Q: What does rev-vdW-DF2 give for conversion of the ring substituent CH(CH2)2 to CH(CH)(CH2) in adsorbed cyclo[C(CH(CH2)2)CCHC(CH3)(O)CCH] by O*, with formation of OH*, on Ru(10-15) (remark: not checked against measurements)?
A: The reaction energy at infinite separation of the adsorbed species is 0.01 eV.

Q: What does scalar-relativistic PBE0 give for an isolated pair of neutral Zn and Pb atoms (lowest electronic state found, head-on collision, by centre-of-mass energy) (remark: not checked against measurements)?
A: The turning-point distance for a collision energy of 300 eV is 0.921 Å, the turning-point distance for a collision energy of 1000 eV is 0.678 Å and the turning-point distance for a collision energy of 3000 eV is 0.4994 Å.

Q: What does HSE06 (relaxed in HSE06) + transition-state theory with r2SCAN prefactors give for H at an interstitial site in amorphous In-Ga oxide (In:Ga = 1:1 at. ratio) (S5 (180-atom structural model)) (remark: a learned potential made the glass; the activation energy is too high, to judge by measurements)?
A: The Arrhenius Ea of defect diffusivity D, charge +1, 100–400 °C is 1.37 eV and the log10 of the Arrhenius prefactor of the diffusivity in cm²/s for charge +1 between 100 and 400 °C is -0.5.

Task: estimate the DFT-r2SCAN result for diffusion of the As interstitial or interstitialcy along the Σ5 (001) twist grain boundary in diamond-cubic Si (charge state 0) (remark: not checked against measurements).
Answer: migration barrier Em, [310] direction 1.97 eV, migration barrier Em, [-130] direction 2.08 eV, excess migration barrier over bulk for the easiest direction 1.81 eV and migration barrier in the easiest direction minus the bulk's, plus the segregation energy -0.27 eV

Q: What does HSE06-D3//r2SCAN+rVV10 give for tBuCOOH adsorbed on Si0.5Ge0.5(100)-(2×1), with one H on each dimer atom (associative (non-dissociative) adsorption at 0.82 nm⁻²) (remark: not checked against measurements; one random arrangement of the alloy; at best metastable, as a reacted form is lower in r2SCAN+rVV10)?
A: The adsorption energy (negative if bound) is -0.45 eV.

Task: estimate the LDA + Landauer transport result for the B20 CoSi(001) / 7 atomic planes of Ti-terminated rock-salt TiN(111) / B20 CoSi(001) junction (listed from the bottom up, matched at 5:12:5 surface cells, strained by up to 2.4%, each crystal's close-packed rows turned from the last one's by 7° then 7°) (remark: the same calculation in r2SCAN missed its lab check on sharp joins of pure metals; an idealized interface; may not be converged; sensitive to the cell, as the crystal has few channels; its magnetic state is unsure).
Answer: Sharvin-corrected specific resistance 44.4 fΩ m², mean electron reflection probability 77.1 % and areal Landauer conductance 0.01737 ×10¹⁵ S/m²

Task: estimate the DFT-HSE06 result for a vacancy on the O sublattice of sapphire (aluminium oxide) (charge state +2) (remark: a lower structure may have been missed; this charge state may not be the stable one).
Answer: aluminum–vacancy separation for the 4 closest aluminum atoms 2.15 Å

Q: What does optB88-vdW//rev-vdW-DF2 give for CF4 adsorbed on the Ir(111) surface (remark: the same calculation in rev-vdW-DF2 missed its lab check on binding energies)?
A: The Gibbs adsorption energy within the harmonic approximation at 200 °C and 10 Pa is 0.82 eV, the Gibbs adsorption energy within the harmonic approximation at 300 °C and 10 Pa is 1.02 eV and the Gibbs adsorption energy within the harmonic approximation at 400 °C and 10 Pa is 1.22 eV.